crystal, space group, theory, result, experiment
Zn3S2Se, "P3m1, No. 156", DFT (PBEsol), atomic volume 20.2 Å3/atom, -
2H-NbSe2, P63/mmc, r2SCAN+D3(BJ), bulk modulus B 46 GPa, bulk modulus 41 GPa